Calculated properties

When a (10-10)-oriented trigonal NiZnSn2 surface [#164] (7.2 Å film) is calculated with DFT (PBEsol), the workfunction is 4.29 eV.
We ran DFT (r2SCAN) on a (100) film of IrCo2Ni (about 10 Å thick ({100} on the underlying tetragonal axes), with Rh for the outermost Co) and found that its workfunction is 4.74 eV.
When a (010)-oriented orthorhombic TiMo3N2 surface [#44] (8.4 Å film) is calculated with DFT (PBEsol), the workfunction is 3.94 eV.
When a (001)-oriented face-centered cubic Sr surface (18.0 Å film) is calculated with hybrid DFT (HSE06), the workfunction is 2.58 eV. Experiment gives Sr (Fm-3m) a work function of 2.74 eV (approximate, photoelectric threshold).